Calculated properties

compound  space group  functional  remark  result
Pb2Mo2O(P2O7)2  P-1  the RPA on the spins' coupling (on r2SCAN+U's orbitals)  -  lead of parallel spins by the RPA -139 meV per magnetic atom; coupling across one anion by the RPA -139.0 meV
Li5Co5Fe2Al2O14  P2/m  the RPA on the spins' coupling (on r2SCAN+U's orbitals)  -  lead of parallel spins by the RPA -62 meV per magnetic atom
LiYVO4  P-421m  the RPA on the spins' coupling (on r2SCAN+U's orbitals)  -  lead of parallel spins by the RPA -49 meV per magnetic atom
SrCu2Ni2F12  Pn-3  the RPA on the spins' coupling (on r2SCAN+U's orbitals)  -  lead of parallel spins by the RPA -173 meV per magnetic atom; coupling across one anion by the RPA -28.8 meV
LiV6OF23  Cm  the RPA on the spins' coupling (on r2SCAN+U's orbitals)  -  lead of parallel spins by the RPA -41 meV per magnetic atom
Fe(OH)Br  C2/m  the RPA on the spins' coupling (on r2SCAN+U's orbitals)  -  lead of parallel spins by the RPA -4 meV per magnetic atom
Mg5V3O8  Amm2  the RPA on the spins' coupling (on r2SCAN+U's orbitals)  -  lead of parallel spins by the RPA -198 meV per magnetic atom
Fe8O9(OH)6  Pm  the RPA on the spins' coupling (on r2SCAN+U's orbitals)  -  lead of parallel spins by the RPA -172 meV per magnetic atom
K2Na4Co2O5  P42/mnm  the RPA on the spins' coupling (on r2SCAN+U's orbitals)  -  lead of parallel spins by the RPA -74 meV per magnetic atom
(H3O)Fe2O(AsF6)4F  Pmn21  the RPA on the spins' coupling (on r2SCAN+U's orbitals)  -  lead of parallel spins by the RPA -204 meV per magnetic atom
spessartine garnet Mn3Al2Si3O12  -  the RPA on the spins' coupling (on r2SCAN+U's orbitals)  too small to rank the orders  lead of parallel spins by the RPA -3 meV per magnetic atom
NiCo5O12  C2/m  the RPA on the spins' coupling (on r2SCAN+U's orbitals)  -  lead of parallel spins by the RPA -55 meV per magnetic atom
ordered Ba0.5Sr0.5TcO3  I4/mmm  the RPA on the spins' coupling (on r2SCAN+U's orbitals)  -  lead of parallel spins by the RPA -413 meV per magnetic atom; coupling across one anion by the RPA -68.8 meV